Ni2AuAgSn4 (space group C2/m), neutral Au-on-Ni antisite, 32-atom cell, from the pure elements | DFT (r2SCAN) | formation energy 0.36 eV
Fr2PtTe2 (space group Immm), neutral Fr interstitial, 35-atom cell, from the pure elements | PET-MAD-S 1.6 (machine-learned potential) | formation energy 0.92 eV
In3PSb2 (space group P-3m1), neutral In interstitial, 24-atom cell, from the pure elements | PET-OMat-S (machine-learned potential) | formation energy 1.00 eV
PtNi2Ag3O6 (space group C2/m), neutral O vacancy (site 1 of 2), 36-atom cell, from the pure elements | r²SCAN+rVV10 (remark: doubtful: it includes the strain energy of another functional's geometry) | formation energy 2.64 eV
Zr2S3 (space group R-3), neutral H interstitial, 40-atom cell, Zr-rich | r²SCAN+SOC (remark: doubtful: it includes the strain energy of another functional's geometry) | formation energy 0.54 eV
ordered Ga0.125Al0.875P (space group No. 111), neutral aluminum vacancy defect (VAl) (site 3 of 4), relative to the pure elements, supercell of 64 atoms | hybrid DFT (HSE06) | formation energy 5.70 eV
NbMo3C2N2 (space group No. 187), neutral niobium-on-molybdenum antisite defect (NbMo) (next to 3 C and 3 N), relative to the pure elements, supercell of 32 atoms | DFT-PBEsol | formation energy -0.79 eV
Ti2Ir3Rh3 (space group No. 187), neutral iridium-on-rhodium antisite defect (IrRh), relative to the pure elements, supercell of 24 atoms | hybrid DFT (HSE06) (remark: doubtful: it includes the strain energy of another functional's geometry) | formation energy -0.07 eV
ScCu2O4 (space group No. 88), neutral copper vacancy defect (VCu), relative to the pure elements, supercell of 28 atoms | BEEF-vdW (remark: doubtful: it includes the strain energy of another functional's geometry) | formation energy 2.04 eV
ordered AgTe0.5S0.5 (space group No. 36), neutral interstitial hydrogen (H(i)), relative to the pure elements, supercell of 32 atoms | PET-OMAD-S (machine-learned potential) | formation energy 0.41 eV
YAu2Ga2 (space group No. 139), neutral interstitial gold (Au(i)), relative to the pure elements, supercell of 25 atoms | SevenNet-l3i5 (machine-learned potential) | formation energy 1.01 eV
BiIn2Sb3Te9 (space group P1), neutral Sb-on-In antisite (site 1 of 2), 30-atom cell, from the pure elements | SG4 (remark: doubtful: it includes the strain energy of another functional's geometry) | formation energy 0.20 eV